DFT results

Q: What does DFT (PBEsol) give for Mg substituting for Cd in SrPdCdGa2 (space group Cmme) (1 in 6)?
A: The electronic density of states near the Fermi level (within about 0.4 eV) is 0.517 states/eV per atom.

Task: estimate the DFT (PBE) result for neutral V_Cu (site 3 of 3) in Sn2CuAu (space group R3, #146) (24-atom cell).
Answer: electronic density of states near the Fermi level (within about 0.4 eV) 0.381 states/eV per atom

Task: estimate the DFT (r2SCAN) result for Sn_Ge in Zr5Ge3 (space group P63/mcm, #193) (16.7% Sn).
Answer: electronic density of states near the Fermi level (within about 0.4 eV) 0.483 states/eV per atom

Q: What does rev-vdW-DF2 give for neutral V_S (site 2 of 3) in WTaS3Te (space group P3m1, #156) (24-atom cell) (remark: doubtful)?
A: The electronic density of states near the Fermi level (within about 0.4 eV) is 0.409 states/eV per atom.

Task: estimate the TPSS result for In4AsN3 (space group Pm-3m) (remark: doubtful).
Answer: electronic density of states near the Fermi level (within about 0.4 eV) 0.211 states/eV per atom

Q: What does DFT (PBEsol) give for In_Ge in Ir3Mn3La2Ge4 (space group P2/m, #10) (25% In)?
A: The electronic density of states near the Fermi level (within about 0.4 eV) is 0.678 states/eV per atom, the spin polarization P close to the Fermi level is -39.79 %, the total spin magnetic moment of the cell is 7.585 μ_B and the highest spin moment of any atom is 2.725 μ_B.

Task: estimate the DFT (PBEsol) result for neutral Mo_Pt in PtAlMo6 (space group Pm-3, #200) (32-atom cell).
Answer: electronic density of states near the Fermi level (within about 0.4 eV) 0.676 states/eV per atom

Q: What does DFT (PBEsol) give for Hf_Ta in Ta2Si (space group I4/mcm, #140) (6.25% Hf)?
A: The electronic density of states near the Fermi level (within about 0.4 eV) is 0.586 states/eV per atom.

Q: What does DFT (PBE) give for a neutral Li interstitial in FeAl2O4 (space group Fd-3m) (28-atom cell) (remark: doubtful)?
A: The electronic density of states near the Fermi level (within about 0.4 eV) is 0.374 states/eV per atom.

Q: What does DFT-LDA give for TaWSi4 (space group P-1)?
A: The electronic density of states near the Fermi level (within about 0.4 eV) is 0.235 states/eV per atom.

Q: What does rSCAN give for Al4Cu2NiRu (space group Cmmm, #65)?
A: The electronic density of states near the Fermi level (within about 0.4 eV) is 0.360 states/eV per atom.

Task: estimate the DFT (PBE) result for neutral Te_S in Hf2SSe2Te (space group P3m1, #156) (under +1.2% of biaxial strain in the (0001) plane (on the ordered crystal's own axes), 24-atom cell).
Answer: electronic density of states near the Fermi level (within about 0.4 eV) 0.160 states/eV per atom